With r2SCAN, we obtain for CdPaPuO₆ [P4₂nm] a net moment of 0.00 μB/atom.

With r2SCAN+U+rVV10, we obtain for K₃InCr₂Cl₉ [P-3m1] a net moment of 0.00 μB/atom.